First-principles data

4H-SiC (space group P63mc), vacancy of Si next to interstitial F, in its lowest form at each charge by r²SCAN (remark: the spin is unsure; not checked against measurements) → Ω_rel for q = -1 with EF at the valence-band maximum 7.1 Å^3, relaxation volume ΔV_rel of the -1 charge state, Fermi energy at the conduction band edge 6.7 Å^3, ∂E^f/∂ε_biax, (001) plane, tensile ε > 0, q = -1, EF = VBM -171 meV/%, rate of change of the formation energy with uniaxial-stress tensile strain along [100], q = -1, Fermi energy at the valence band edge, lowest value over orientations -82 meV/%, max ∂E_form/∂ε for [100] uniaxial stress, tension positive, maximum taken over orientations, charge state q = -1, εF = VBM -40 meV/%
corundum (aluminum(III) oxide), Cl–Y defect pair (Cl_O–Y_Al), in its lowest form at each charge by DD-r2SCAN (remark: not checked against measurements) → Ω_rel for q = +2 with EF at the valence-band maximum 24.7 Å^3, relaxation volume ΔV_rel of the +2 charge state, Fermi energy at the conduction band edge 40.8 Å^3